ordered GeS₀.₅Te₀.₅ [Pm, no. 6] | LAK (remark: doubtful: it includes the strain energy of another functional's geometry) | formation energy 0.0 eV/atom
ZnHfO3 [R3c] | RPA@r2SCAN | formation energy -2.9 eV/atom
Nb2Al3Pt3 [Pmmm], 1 + 1 superlattice | SCAN+rVV10 (remark: doubtful: it includes the strain energy of another functional's geometry) | formation energy -0.8 eV/atom
Ru₂Si [Pnma, no. 62] | HSE06 hybrid DFT (remark: doubtful: it includes the strain energy of another functional's geometry) | formation energy -0.5 eV/atom